Calculated properties

1. transformation of HF plus Ga(OH)₂(NH₂)(H₂O) into NH₃ plus GaF(OH)₂(H₂O) under aqueous conditions, undissociated molecules at 1 mol/L in pure water, no explicit solvent: ωB97M-V/C-PCM//B3LYP-D4 (remark: checked against only a few measurements) Gibbs free energy change for the reaction at 25 °C -1.0 kJ mol⁻¹
2. transformation of Si(CH₃)(OSiH₃)₃ plus NH₂OH into CH₄ plus Si(ONH₂)(OSiH₃)₃ under aqueous conditions, undissociated molecules at 1 mol/L in pure water, no explicit solvent: LC-ωPBE-D3(BJ)/SMD//B3LYP-D4 (remark: checked against only a few measurements) Gibbs free energy change for the reaction at 25 °C -75.6 kJ mol⁻¹
3. transformation of CH₃C(O)OOH plus GeF₂(GeH₃)₂ into CH₃COOH plus GeF₂(GeH₃)(OGeH₃) under aqueous conditions, undissociated molecules at 1 mol/L in pure water, no explicit solvent: ωB97M-V/SMD//B3LYP-D4 (remark: checked against only a few measurements) Gibbs free energy change for the reaction at 25 °C -379.0 kJ mol⁻¹, electronic reaction energy -385.6 kJ mol⁻¹
4. transformation of Cl₂ plus SiH(SiH₃)₃ into SiH₃Cl plus SiHCl(SiH₃)₂ under aqueous conditions, undissociated molecules at 1 mol/L in pure water, no explicit solvent: DLPNO-CCSD(T)/CBS//B3LYP-D4 plus ωB97M-V/SMD solvation (remark: checked against only a few measurements) Gibbs free energy change for the reaction at 25 °C -345.4 kJ mol⁻¹
5. aqueous reaction CH3COOH + In(OH)2(PH2)(H2O) → In(OH)2(OC(O)(CH3))(H2O) + PH3, undissociated molecules at 1 mol/L in pure water, no explicit solvent: ωB97M-V/SMD//B3LYP-D4 (remark: checked against only a few measurements) Gibbs free energy change for the reaction at 25 °C 0.5 kJ mol⁻¹, electronic reaction energy -1.4 kJ mol⁻¹
6. transformation of CH₃C(O)OOH plus SiH₂(OH)(AsH₂) into CH₃COOH plus SiH₂(OH)(OAsH₂) under aqueous conditions, undissociated molecules at 1 mol/L in pure water, no explicit solvent: ωB97M-V/SMD//B3LYP-D4 (remark: checked against only a few measurements) Gibbs free energy change for the reaction at 25 °C -391.7 kJ mol⁻¹, electronic reaction energy -398.3 kJ mol⁻¹
7. transformation of HF plus GaCl₂(AsH₂)(H₂O) into AsH₃ plus GaFCl₂(H₂O) under aqueous conditions, undissociated molecules at 1 mol/L in pure water, no explicit solvent: r²SCAN-D4/SMD//B3LYP-D4 (remark: checked against only a few measurements; the continuum hydrates HF too weakly) Gibbs free energy change for the reaction at 25 °C -34.3 kJ mol⁻¹
8. aqueous reaction HCl + [Si(OH)3(OAl(OH)3)]⁻ → Si(OH)4 + [AlCl(OH)3]⁻, undissociated molecules at 1 mol/L in pure water, no explicit solvent: ωB97M-V/C-PCM//B3LYP-D4 (remark: checked against only a few measurements) Gibbs free energy change for the reaction at 25 °C -24.4 kJ mol⁻¹
9. transformation of HOCl plus Ge(OH)₂(SiH₃)₂ into HCl plus Ge(OH)₂(SiH₃)(OSiH₃) under aqueous conditions, undissociated molecules at 1 mol/L in pure water, no explicit solvent: DLPNO-CCSD(T)/CBS//B3LYP-D4 plus ωB97M-V/SMD solvation (remark: checked against only a few measurements) Gibbs free energy change for the reaction at 25 °C -374.7 kJ mol⁻¹
10. HF + SiF₂(NH₂)(N(SiH₃)₂) → SiF₃(NH₂) + SiH₃(NHSiH₃) (in water), undissociated molecules at 1 mol/L in pure water, no explicit solvent: LC-ωPBE-D3(BJ)/SMD//B3LYP-D4 (remark: checked against only a few measurements; the continuum hydrates HF too weakly) Gibbs free energy change for the reaction at 25 °C -59.6 kJ mol⁻¹
11. transformation of B(OH)₂(NHBH₂) plus HF into BH₂(NH₂) plus BF(OH)₂ under aqueous conditions, undissociated molecules at 1 mol/L in pure water, no explicit solvent: ωB97M-V/C-PCM//B3LYP-D4 (remark: ωB97M-V favors borates' fluorination far too much, to judge by measurements) Gibbs free energy change for the reaction at 25 °C -61.8 kJ mol⁻¹
12. aqueous reaction H2O2 + [Si(OH)3(OGa(OH)3)]⁻ → [Ga(OH)3(OOH)]⁻ + Si(OH)4, undissociated molecules at 1 mol/L in pure water, no explicit solvent: LC-ωPBE-D3(BJ)/SMD//B3LYP-D4 (remark: checked against only a few measurements) Gibbs free energy change for the reaction at 25 °C 23.6 kJ mol⁻¹
13. aq. reaction yielding NH₃ + Si(NH₂)₃(OS(O)₂(OH)) from Si(NH₂)₄ + H₂SO₄, undissociated molecules at 1 mol/L in pure water, no explicit solvent: PBE0-D3(BJ)/SMD//B3LYP-D4 (remark: checked against only a few measurements) Gibbs free energy change for the reaction at 25 °C -130.3 kJ mol⁻¹
14. the aqueous reaction SiF(OSiH3)3 + NH3 → SiF(NH2)(OSiH3)2 + SiH3(OH), undissociated molecules at 1 mol/L in pure water, no explicit solvent: ωB97M-V/SMD//B3LYP-D4 (remark: checked against only a few measurements) Gibbs free energy change for the reaction at 25 °C 43.3 kJ mol⁻¹, electronic reaction energy 49.3 kJ mol⁻¹
15. transformation of HF plus SiF₂(OH)(NHSiH₃) into SiH₃(NH₂) plus SiF₃(OH) under aqueous conditions, undissociated molecules at 1 mol/L in pure water, no explicit solvent: r²SCAN-D4/SMD//B3LYP-D4 (remark: checked against only a few measurements; the continuum hydrates HF too weakly) Gibbs free energy change for the reaction at 25 °C -58.7 kJ mol⁻¹
16. the aqueous reaction Si(CH3)3(OSiH3) + NH2OH → Si(CH3)3(ONH2) + SiH3(OH), undissociated molecules at 1 mol/L in pure water, no explicit solvent: ωB97M-V/C-PCM//B3LYP-D4 (remark: checked against only a few measurements) Gibbs free energy change for the reaction at 25 °C 21.3 kJ mol⁻¹
17. the aqueous reaction NH2OH + Ga(OH)2(OGa(OH)2(H2O))(H2O) → Ga(OH)2(ONH2)(H2O) + Ga(OH)3(H2O), undissociated molecules at 1 mol/L in pure water, no explicit solvent: LC-ωPBE-D3(BJ)/SMD//B3LYP-D4 (remark: checked against only a few measurements) Gibbs free energy change for the reaction at 25 °C 14.8 kJ mol⁻¹
18. aqueous reaction H2F2O2Si2 (SMILES F[Si]1(F)O[SiH2]O1) + H2O → SiF2(OH)(OSiH2OH), undissociated molecules at 1 mol/L in pure water, no explicit solvent: DLPNO-CCSD(T)/CBS//B3LYP-D4 plus ωB97M-V/SMD solvation (remark: checked against only a few measurements) Gibbs free energy change for the reaction at 25 °C -107.8 kJ mol⁻¹
19. the aqueous reaction S(O)2(OH)(OOH) + GeH2(GeH3)2 → H2SO4 + GeH2(GeH3)(OGeH3), undissociated molecules at 1 mol/L in pure water, no explicit solvent: ωB97M-V/C-PCM//B3LYP-D4 (remark: checked against only a few measurements) Gibbs free energy change for the reaction at 25 °C -356.2 kJ mol⁻¹
20. transformation of H₂O plus Si(GeH₃)₃(SiH₂OH) into SiH₂(OH)₂ plus SiH(GeH₃)₃ under aqueous conditions, undissociated molecules at 1 mol/L in pure water, no explicit solvent: LC-ωPBE-D3(BJ)/SMD//B3LYP-D4 (remark: checked against only a few measurements) Gibbs free energy change for the reaction at 25 °C -87.2 kJ mol⁻¹
21. transformation of H₂O plus Si(OH)₃(SiH₂OH) into SiH₂(OH)₂ plus SiH(OH)₃ under aqueous conditions, undissociated molecules at 1 mol/L in pure water, no explicit solvent: PBE0-D3(BJ)/SMD//B3LYP-D4 (remark: checked against only a few measurements) Gibbs free energy change for the reaction at 25 °C -114.6 kJ mol⁻¹
22. transformation of H₂O plus Ge(OH)₃(NHGeH₃) into GeH₃(NH₂) plus Ge(OH)₄ under aqueous conditions, undissociated molecules at 1 mol/L in pure water, no explicit solvent: LC-ωPBE-D3(BJ)/SMD//B3LYP-D4 (remark: checked against only a few measurements) Gibbs free energy change for the reaction at 25 °C -10.8 kJ mol⁻¹
23. Mo(O)₂(OH)(OMo(O)₂(OH)) + H₂O → 2 Mo(O)₂(OH)₂ in water, undissociated molecules at 1 mol/L in pure water, no explicit solvent: ωB97M-V/SMD//B3LYP-D4 (remark: checked against only a few measurements) Gibbs free energy change for the reaction at 25 °C 1.7 kJ mol⁻¹, electronic reaction energy 19.5 kJ mol⁻¹
24. H₃PO₄ + Ge(OH)₂(SiH₃)₂ → P(O)(OH)₂(OGe(OH)₂(SiH₃)) + SiH₄ in water, undissociated molecules at 1 mol/L in pure water, no explicit solvent: ωB97M-V/C-PCM//B3LYP-D4 (remark: checked against only a few measurements) Gibbs free energy change for the reaction at 25 °C -52.2 kJ mol⁻¹